| Crystal | Space group | System | Method | Remark | Result |
|---|---|---|---|---|---|
| amorphous In-Ga-O with In:Ga = 1:1 | - | O atom (of a hydroxyl; neighbours Ga at 1.88 Å (which has 4 O), In at 2.12 Å (6 O); H at 0.994 Å; 0.99 Å from the defect) at interstitial H (charge +1; as a hydroxyl; nearest metals Ga at 2.5 Å, In at 2.7 Å, In at 2.7 Å, Ga at 2.8 Å and In at 3.1 Å) | LAK with a full core hole on r2SCAN geometries | such values missed their lab check; a learned potential made the glass | O K-edge absorption onset shift relative to the same atom without the defect 1.92 eV; O K-edge XAS centroid shift vs. the same atom in the defect-free structure 1.24 eV |
| heavily Sb-doped GaN (P6₃mc) at a doping level of 6.1×10²⁰ cm⁻³ (1.39% of N replaced) | - | periodically repeated neutral dopants, lattice constants fixed at the undoped r2SCAN values, no SOC | LAK on r2SCAN geometries | not checked against measurements | doping-induced shift of the lowest sublevel of the split valence band edge -0.082 eV; spectral weight of the lowest VBM-derived level 78 %; energy of the second-lowest VBM-derived level in the doped crystal relative to the undoped VBM 0.769 eV; spectral weight of the second-lowest sublevel of the split valence band edge 14 % |
| pristine wurtzite ZnO(10-10) | - | N atom (in C2H6N; bonded to 2 C, and to 2 Zn of the surface) of the adsorbed product of the step ZrCp(NMe2)3 → Zr(C5H5)(NMe2)2* + NMe2*, areal coverage of 0.75 per square nanometer | r2SCAN+rVV10 | the product may have lower forms | bonded N–C distance 1.46 angstrom; N–Zn bond length to the surface 2.06 angstrom; height above the topmost non-hydrogen atom of the adsorbate-free surface 1.6 angstrom |
| Mg3CdTe4 | P-43m | Bi substitutional on Mg, alloy with ordered site occupancies | r2SCAN+rVV10 | - | QTAIM charge of the Bi atom with the defect in the +1 charge state 0.82 e; QTAIM charge of the Bi atom with the defect in the 0 charge state 0.54 e; QTAIM charge of the Bi atom with the defect in the -1 charge state 0.07 e |